Simulation summary

According to r²SCAN+rVV10, LaMoO4 (space group C2/c, monoclinic) has a ΔHf of -2.92 eV/atom.
At the r²SCAN, with a whole hole level, alpha-Bi2O3 (space group P21/c, monoclinic) (element: O, hole: whole) shows a position of the first maximum in the first derivative of the full-core-hole O K-edge XAS spectrum of 530.7 eV, an energy of the first absorption maximum at the oxygen K edge in the full-core-hole (FCH) approximation of 532.6 eV, a σ_abs at the first O K-edge XAS peak (FCH) of 1.200 Mb and a position of the oxygen K-edge absorption maximum in the full core-hole (FCH) approximation of 532.6 eV.
According to r2SCAN, Mn3Co4Ge (space group I4/mmm) has a shear modulus G of 116 GPa and a Young's modulus of 293 GPa.
According to r2SCAN, GaAlSb2 (space group P-4m2, tetragonal) (temperature: 300) has a r2SCAN BTE lattice thermal conductivity along c at 300 K of 40.61 W/(m K) and a r2SCAN isotope effect P = (κ_pure − κ_nat)/κ_nat on the lattice thermal conductivity at 300 K of 2.1 %.
At the r²SCAN+rVV10 level, Pb3SnTe4 (space group P4/mmm) shows a lowest optical phonon frequency of -40 cm^-1 and a highest zone-centre phonon wavenumber with the longitudinal-optical (LO) correction of 122 cm^-1.
According to r2SCAN, YNi3ZnAl (space group P2/m, monoclinic) has a ΔHf of -0.49 eV/atom.
According to r2SCAN, Mg2C3 (space group C2/m, monoclinic) has a BTE-calculated LTC along the a axis at 300 K using r2SCAN of 15.38 W/(m K), a lattice thermal conductivity along the b axis at 300 K (BTE, r2SCAN) of 12.82 W/(m K), a r2SCAN BTE lattice thermal conductivity along c at 300 K of 13.51 W/(m K), a phonon mean free path at which the normalized cumulative κL reaches 0.5 (BTE with r2SCAN, T = 300 K) of 21.1 nm, an isotopically pure average lattice thermal conductivity at 300 K (r2SCAN, BTE) of 14.91 W/(m K) and a 4-phonon to total scattering rate ratio for heat-carrying modes (phonon BTE, r2SCAN, 300 K) of 9.0 %.
At the r2SCAN level, Mg2InSbN4 (space group Pc) shows a density of 5.07 g/cm^3, an energy above the convex hull of competing phases of 8 meV/atom and a cohesive energy Ec of 3.88 eV/atom.
According to a fit to the RPA's screening (on r²SCAN's bands), Li2SnSe3 (space group Cc, monoclinic) has a range-separation parameter of the model dielectric function of 1.13 Å⁻¹.
According to r2SCAN, CaAu2 (space group Imma, orthorhombic) has a ΔHf of -0.77 eV/atom.
At the a photodiode's simulation (drift-diffusion, with HSE06's gap and AMSET on r²SCAN's bands) level, delafossite CuAlO2 (space group R-3m, rhombohedral) shows a bandwidth × quantum efficiency of 0.00 GHz and a QE at 355 nm of 0.00 %.
At the HSE06 level, CdAl4As4S (space group R3m, rhombohedral) shows a theoretical band-gap energy of 2.26 eV.
At the r2SCAN level, TiVGaC (space group P-3m1, trigonal) shows a r2SCAN resistivity of a square wire of width 8 nm at 300 K, including any spin-orbit correction of 55.7 μΩ·cm, a r2SCAN Drude scattering time τ of electrons at 300 K, including any SOC correction of 22.0 fs, a ρph(77 K) from Ziman's resistivity formula of 3.20 μΩ·cm, a Drude plasma energy at the r2SCAN level, with any correction for the spin-orbit interaction of 2.64 eV, a temperature coefficient of the phonon-limited resistivity at 300 K (r2SCAN, with any spin-orbit correction) of 0.418 % per K and a ρ_max/ρ_min over directions (r2SCAN, SOC-corrected where applicable) of 1.19.
According to phonons alone in r²SCAN, at 300 K, Sc6Se2S (space group P21/c, monoclinic) has an electron λ_mfp (300 K, r2SCAN) of 2.5 nm.
At the r²SCAN+U level, SrCaCu(PO4)2 (space group P-1) shows a density of 3.90 g/cm^3 and an energy above the convex hull of competing phases of 23 meV/atom.
According to r2SCAN, Sr2Au3As(131) (space group Fmmm, orthorhombic) has a work function of 3.33 eV.
At the r2SCAN level, CuV2Te4(001) (space group C2/m, monoclinic) shows a work function of 4.89 eV.
According to r2SCAN, MnFe6Ga3 (space group P21/m, monoclinic) has a net spin moment of 1.86 μB per atom.
At the r²SCAN+U level, BaCuInF7 (space group C2/c, monoclinic) (remark: the magnetic order is undecided) shows a net spin moment of 0.10 μB per atom.
According to r²SCAN with the coupling to phonons, LaAg10Al2 (space group Fmmm, orthorhombic) has an electronic heat capacity coefficient calculated with r2SCAN, after any correction for spin-orbit interaction of 16.59 mJ/(mol K²).
According to PBEsol, Ag2SiO3 (space group P212121, orthorhombic) has a density of 6.13 g/cm^3 and an energy above the convex hull of competing phases of 54 meV/atom. In the lab, it shows a density of 6070 kg/m³ (orthorhombic).
At the r2SCAN level, the (11-1) surface of Cu2GaAlSe2S2 (space group C2) shows a surface energy γ of 0.48 J m-2.
At the r²SCAN+rVV10 level, TbAg3Te3 (space group R-3, rhombohedral) (remark: 4f moments left out) shows a net spin moment of 0.00 μB per atom.
According to r2SCAN, ThPtSi (space group P-6m2, hexagonal) has a net spin moment of 0.00 μB per atom.